[PBEsol on rescaled r2SCAN geometries] tetragonal Al3Ti in I4/mmm, #139, unsupported nanowire of diameter 1.02 nm with its axis along [100], made, D0₂₂ structure, 20 atoms per repeat, Al15Ti5 (remark: this method missed its lab check on elements' work functions): work function = 4.03 eV
[collision-limit rate theory on PW6B95-D3(BJ)//ωB97X-D3(BJ)] gas-phase reaction Hf(NH2)3F + NH3 → Hf(NH2)4 + HF (remark: the same calculation in ωB97M-V missed its lab check on rates; no saddle was found, and the real rate may be far lower): log10 k∞ at 100 °C (upper limit, k∞ in cm³ molecule⁻¹ s⁻¹) = -26.7, log10 k∞ at 200 °C (upper limit, k∞ in cm³ molecule⁻¹ s⁻¹) = -23.0, log10 k∞ at 300 °C (upper limit, k∞ in cm³ molecule⁻¹ s⁻¹) = -20.5, log10 k∞ at 400 °C (upper limit, k∞ in cm³ molecule⁻¹ s⁻¹) = -18.7
[PBE0-D3(BJ)//ωB97X-D3(BJ)] prereaction complex for the insertion SiH2I2(g) + SiHCl(g) → SiH2ClSiHI2(g), in the singlet electronic state (remark: not checked against measurements): ΔH(298 K) relative to separated reactants = -41.0 kJ mol⁻¹
[DFT-LDA] antipolar orthorhombic (Pbca) ZrO2 with Zn on 3.12% of the cation sites and W on 3.12% of the cation sites, stress-free, one quasi-random Zr30ZnWO64 cell (remark: not checked against measurements): shortest axis of the pseudocubic unit cell = 4.978 Å, intermediate pseudocubic lattice parameter = 5.024 Å, largest of the three pseudocubic cell lengths = 5.199 Å
[r2SCAN+rVV10 + harmonic transition-state theory on rescaled r2SCAN geometries and vibrations] trigonal Ta2N in P-31m, #162, P hopping between interstitial positions, ground state P_N with the N atom pushed out, slow axis [001] (remark: not checked against measurements; the lowest interstitial has a host atom off its site, which may take a high barrier to reach; in the undisturbed crystal it would dissolve less, bind to vacancies more strongly and perhaps move faster; one saddle of the network is mostly a move of host atoms, with an assumed prefactor; reaching this path from the most stable site may cost more): log₁₀ D (D in m²/s) at 100 °C = -51.6, log₁₀ D (D in m²/s) at 400 °C = -31.5, log₁₀ D (D in m²/s) at 800 °C = -22.2, activation energy for diffusion from the Arrhenius slope at 400 °C = 3.34 eV, log₁₀[D₀/(m² s⁻¹)] at 400 °C = -6.5
[r2SCAN on r2SCAN+rVV10 geometries] Pt(111)-(2×2)-O (θ = 1/4, fcc sites), C atom (in C9H15Pt; bonded to 3 H and Pt; 5.1 Å above the adsorbate-free surface's top heavy atom) of the adsorbed product of the step Pt(MeCp)Me3 → C9H15Pt* + H* (Pt(MeCp)Me3 dissociates at a C-H bond of the ring's methyl), surface concentration Γ = 0.94 nm⁻² (remark: the program warned about the relaxation's electronic state; the product may have lower forms): net Bader charge of the carbon atom in the ground state = -0.04 e
[r2SCAN meta-GGA] monoclinic HfO2, La incorporated on the Hf sublattice complexed with C incorporated on the O sublattice, charge +3, at a 3-fold site of O, C1 symmetry, local vibrational mode: the 3rd highest of 3 (remark: its lab check passed, but had no case like this; may lie within the host's longitudinal optical band): change in harmonic wavenumber when the defect's carbon-12 atom is replaced by carbon-13 = -4.5 cm^-1
[r2SCAN meta-GGA] Sn-substituted cubic BN (F-43m) ([Sn] = 1.3×10²¹ cm⁻³, 1.56% of B sites), neutral dopants in a periodic supercell, undoped r2SCAN lattice parameters, without SOC (remark: the same calculation in HSE06 missed its lab check): calculated ΔEg (undoped host, same electron density, jellium background) = -0.011 eV, electron optical effective mass (undoped host, same electron concentration, jellium background) = 0.417 m₀, unscreened plasma energy Ep of the undoped host with an equal conduction-electron density on a uniform positive background = 2.10 eV
[r2SCAN meta-GGA] cubic Y2O3 in Ia-3, #206, Ni incorporated on the Y sublattice, net charge +1, on the yttrium lattice site with 6 Y–O bonds of 2.28 Å: O Bader charge averaged over 6 atoms located 2.0 Å from the center of the defect = -1.25 e, Y Bader charge averaged over 6 atoms located 3.4 Å from the center of the defect = 2.20 e, Y Bader charge averaged over 4 atoms located 4.0 Å from the center of the defect = 2.20 e
[ωB97M-V/SMD//B3LYP-D4] Ga–N bond scission in GaCl2(H2O)-NHGa(OH)2(H2O), a molecular model of GaN, via acidic hydrolysis with H3O⁺ in water, 1 M etchant, +3 explicit H2O, hydrolytic cleavage (remark: this method missed its lab check; includes the metal's uptake of water; the metal may hold too few waters; forms with a further bridge, which can be much lower, were left out): electronic energy of the pre-reaction complex with respect to the separated reactants = -96.3 kJ mol⁻¹, ΔE‡ for Ga–N cleavage relative to separated reactants = -21.5 kJ mol⁻¹, electronic energy of the product complex relative to the isolated reactants = -125.5 kJ mol⁻¹
[r2SCAN+rVV10] initially unpassivated silver (111) surface with fluorine adsorbed to an areal density of 4.6 atoms/nm², lateral cell area of 0.86 nm²: mean Bader atomic charge qB of added fcc-site F bonded to 3 neighboring Ag = -0.70 e, mean length of the bonds from added F in a face-centred cubic (fcc) hollow to its 3 Ag neighbours = 2.280 Å
[transition-state theory on PBE0-D3(BJ) on r2SCAN+rVV10 geometries] non-crystalline GeS2, one Cl2 molecule (remark: not checked against measurements; a learned potential made the glass; may hold only below about 10^3 Pa; for the intact gas, which may also react with the glass; uncertain by an order of magnitude or more; a real film may be far more permeable; in some cells the gas reacts beyond the saddle, or the barrier is only a lower bound for its path, or one of the path's saddles is unconfirmed, so the barrier may be too low): log10 permeability in mol/(m s Pa) at 25 °C (dilute-gas limit, median of 5 cells) = -25.4
[r2SCAN meta-GGA] Zn/Si co-substituted wurtzite AlN with cation-site fractions of 16.7% Zn and 16.7% Si, uniform switching path through layered-hexagonal, (0001) film, ε_biax = 0%, one quasirandom Al32Zn8Si8N48 cell (remark: not checked against measurements): switching barrier Eb = 511.0 meV per formula unit, total energy change on polarization reversal with the dopant configuration frozen = 0.1 meV per formula unit, spontaneous polarisation along c, taken as half the switched charge = 137.7 μC cm⁻²
[PBEsol ΔSCF on r2SCAN+rVV10 geometries] Si(111), with one CH3 on each top Si atom, F atom (bonded to C of the surface) of reacted XeF2 (split into Xe (with no bond to the surface), CH3F (with CH3 from the slab, with no bond to the surface) and F (on Si)), coverage 0.87 per nm² (remark: its lab check passed, but had no case like this; other products may be lower): F 1s BE (vs. E_vac of the adsorbate-free surface, one-point calibration to experiment) = 691.41 eV
[rev-vdW-DF2] Ir(acac)(CO)2 adsorbed on Ir(211) precovered with 7.7 NH per nm², 1.82 nm² cell, acac: acetylacetonate (remark: it may split as it lands): net Bader charge of the adsorbate = -0.83 e, ΔΦ (after minus before adsorption) = 0.13 eV, upper end of the adsorbate's harmonic vibrational spectrum = 3055 cm^-1
[r2SCAN+rVV10] antipolar orthorhombic (Pbca) Hf0.5Zr0.5O2 with Sr on 3.12% of the cation sites and compensating vacancies on 1.56% of the O sites, clamped to the polar phase's (001) plane at +3% biaxial strain, in its own lowest orientation, one quasi-random Zr16Hf15SrO63 cell: average Bader charge of Sr = 1.61 e, average Bader charge of Hf = 2.73 e, average Bader charge of Zr = 2.68 e, average Bader charge of O = -1.36 e
[r2SCAN meta-GGA] amorphous multicomponent oxide with In, Ga and Zn cations in a mole ratio of 5:1:6, O atom (bonded to 3 In at 2.06 to 2.11 Å), quenched structure 6, no defects (remark: such values missed their lab check; a learned potential made the glass): ¹⁷O QCC (C_Q) = 4.90 MHz, ηQ = 0.66
[HSE06 hybrid DFT] HfSiO4 in I41/amd, Al on Si's site next to interstitial H, charge +1, spin 1/2, about C1 symmetry, nucleus: Hf with 8 O at 2.05 to 2.31 Å, 2.2 Å from the atom with the most spin: Voronoi spin population of the atom = -0.009 electrons, spin-up minus spin-down p occupation in the atom's PAW sphere = -0.001 electrons, atomic d spin population ρd (PAW sphere) = -0.009 electrons
[HSE06 on r2SCAN geometries] amorphous multicomponent oxide with In, Ga and Zn cations in a mole ratio of 4:1:1, O atom (bonded to 4 In; 2.62 Å from the defect) at an O vacancy holding one H (charge +1; as H on metal; the missing O was bonded to 4 In; nearest metals In at 2.1 Å, In at 2.3 Å, In at 2.5 Å, In at 2.6 Å and Ga at 3.3 Å) (remark: such values missed their lab check; a learned potential made the glass; the sign means little, as η is near 1): ¹⁷O QCC (C_Q) = -2.79 MHz
[HISS + one-dimensional multiphonon theory with HSE06 coupling] wurtzite GaN, vacancy on the Ga sublattice complexed with Zn incorporated on the Ga sublattice, spin magnetic moments of 1 and 0 μB in charge states +1 and 0, respectively (remark: the same atoms are lower as another defect; from an extrapolated curve; such values missed their lab check badly, and real capture can be far faster): σp(T = 300 K) for direct multiphonon capture of a hole at a defect of charge 0 = 3.4e-17 cm²
[HSE06 hybrid DFT] H_i defect near the interface of nitrided SiO2 on the (11-20) face of 4H-SiC, within amorphous SiO2, 1.4 Å off interface 1, attached to 1 N in charge state q = +1, to 1 Si in charge state q = -1 (remark: one site in one model; the H stays a proton, with its electrons on the stack's own atoms; its depth differs with its charge; this method missed its lab check): spacing of the (q/q−1) and (q+1/q) charge transition levels, U_eff = ε(q/q−1) − ε(q+1/q), at q = 0 = -1.82 eV
[r2SCAN+rVV10] a single Pd adatom on bare wurtzite ZnO(10-10) (remark: this method missed its lab check on barriers): adatom migration barrier for hopping in the most favourable direction = 0.312 eV, hopping barrier in the direction with the second-lowest diffusion barrier = 0.556 eV
[r2SCAN molecular dynamics] a-SiO2 with 1.4 free OH/nm², recoil ejection of Si(OH) from the surface, 20.29 eV kick of the Si(OH) group as a whole away from the surface along its normal, attached through 3 Si-O bonds, Si 1.05 Å below the topmost atom, 1.45 nm² cell at 0 K, one trajectory, fragment = kicked atoms with any co-departing ligands, minus dropped ones (remark: a learned potential made the glass): decelerating force on the departing fragment at 90.88 fs = -0.59 eV/Å, decelerating force on the departing fragment at 126.61 fs = 1.83 eV/Å
[r2SCAN+rVV10] β-Si3N4(0001) with 6.0 NH2 and 6.0 NH per nm², band of the skeletal bend at CH bonded to two C and Ru (mixed with the antisymmetric Ru-C stretch of CH bonded to two C and Ru; the lower in wavenumber of 2 such; 2 modes per cell) at the reacting site after the step N-H* + RuCp2 → N-Ru(C5H5)* + CpH, 1.5 nm² cell (remark: such values missed their lab check in r2SCAN+rVV10; the product may have lower forms): lower end of the band's harmonic frequency range = 576 cm^-1, harmonic vibrational frequency of the band's highest mode = 590 cm^-1